DFT results

- Ba₃Zn₂P₄ (0 1 0) surface (C2/m, #12), 4.3 Å film: HSE03 calculated smallest direct gap 0.709 eV
- Pb₂HgS₃ (1 0 0) surface (C2/m, #12), 6.0 Å film: HISS+SOC calculated smallest direct gap 0.490 eV